DFT results

At the r²SCAN+rVV10 level, Tl₃Cr₂PuSe₆ [C2/m, monoclinic] shows a nearest neighbours (Cr–Se) of 2.56 Å, a nearest neighbours (Pu–Se) of 2.84 Å and a nearest neighbours (Tl–Se) of 3.17 Å.

According to r²SCAN+rVV10, NaHgAlCl4 [P21/m] has a nearest neighbours (Al–Cl) of 2.12 Å, a nearest neighbours (Na–Cl) of 2.80 Å and a nearest neighbours (Hg–Cl) of 3.62 Å.

At the r2SCAN level, Zr₂MoAl [P4/mmm, tetragonal] shows a nearest neighbours (Zr–Mo) of 2.88 Å and a nearest neighbours (Zr–Al) of 2.96 Å.

At the r²SCAN+rVV10 level, FrRb3H4 [I4/mmm] shows a nearest neighbours (Rb–H) of 2.88 Å and a nearest neighbours (Fr–H) of 3.05 Å.

At the r²SCAN+rVV10 level, C₁₀H₁₂N₂O₃S [P1̄, triclinic] shows a nearest neighbours (H–N) of 1.03 Å, a nearest neighbours (C–H) of 1.08 Å, a nearest neighbours (C–O) of 1.23 Å, a nearest neighbours (C–C) of 1.38 Å, a nearest neighbours (C–N) of 1.39 Å and a nearest neighbours (O–S) of 1.43 Å.

At the r2SCAN level, Nb₁₂GaSn₃ [Pmmm, orthorhombic] shows a nearest neighbours (Nb–Nb) of 2.51 Å, a nearest neighbours (Nb–Ga) of 2.87 Å and a nearest neighbours (Nb–Sn) of 2.94 Å.

According to r2SCAN, Sc₃ZnGa₂ [P3̄m1, trigonal] has a nearest neighbours (Sc–Ga) of 2.84 Å and a nearest neighbours (Sc–Zn) of 2.88 Å.

According to r2SCAN, Gd₂MgO₂Se₂ [P4₂/nmc, tetragonal] has a nearest neighbours (Gd–O) of 2.26 Å and a nearest neighbours (Mg–Se) of 2.58 Å.